Compound	Symmetry	Method	Result
AgCs3O8Se2	P-3m1	r2SCAN+SOC	SOC-induced valence-band spin splitting 0.00 meV; valence-band spin-splitting coefficient α 0.00 eV Å; spin-orbit-induced spin splitting in the conduction band 0.00 meV; coefficient α of the linear-in-k spin splitting in the conduction band 0.00 eV Å
C9H4Br3N	P2_1/c	r2SCAN+SOC	SOC-induced valence-band spin splitting 0.00 meV; valence-band spin-splitting coefficient α 0.00 eV Å; spin-orbit-induced spin splitting in the conduction band 0.00 meV; coefficient α of the linear-in-k spin splitting in the conduction band 0.00 eV Å
Cr2K3O8Rb	P-3m1	r2SCAN+SOC	SOC-induced valence-band spin splitting 0.00 meV; valence-band spin-splitting coefficient α 0.00 eV Å; spin-orbit-induced spin splitting in the conduction band 0.00 meV; coefficient α of the linear-in-k spin splitting in the conduction band 0.00 eV Å
C22H18Ag4N4O8	P-1	r2SCAN+SOC	SOC-induced valence-band spin splitting 0.00 meV; valence-band spin-splitting coefficient α 0.00 eV Å; spin-orbit-induced spin splitting in the conduction band 0.00 meV; coefficient α of the linear-in-k spin splitting in the conduction band 0.00 eV Å
triclinic bikitaite (Li2Al2Si4O11(OH)2·H2O)	-	r2SCAN+SOC	SOC-induced valence-band spin splitting 0.00 meV; spin-orbit-induced spin splitting in the conduction band 0.00 meV
C15H18O3S	P2_1	r2SCAN+SOC	SOC-induced valence-band spin splitting 0.00 meV; spin-orbit-induced spin splitting in the conduction band 0.00 meV
Na2LiGaP2	Ibam	r2SCAN+SOC	SOC-induced valence-band spin splitting 0.00 meV; valence-band spin-splitting coefficient α 0.00 eV Å; spin-orbit-induced spin splitting in the conduction band 0.00 meV; coefficient α of the linear-in-k spin splitting in the conduction band 0.00 eV Å
I6InMgSc	P312	r2SCAN+SOC	SOC-induced valence-band spin splitting 9 meV; valence-band spin-splitting coefficient α 0.23 eV Å; spin-orbit-induced spin splitting in the conduction band 0.00 meV